Computed values

tantalum disilicide (space group P6222), chemical (antisite) disorder, long-range order parameter S = 0.50, with 1 fully ordered and 0 fully disordered by GGA-PBEsol (remark: the lattice partly rebuilt itself on relaxing; a cell changed shape, which a film might not allow) => shortest distance from Ta to the nearest Ta 2.65 Å, shortest distance from Ta to the nearest Si 2.44 Å, shortest distance from Si to the nearest Si 2.30 Å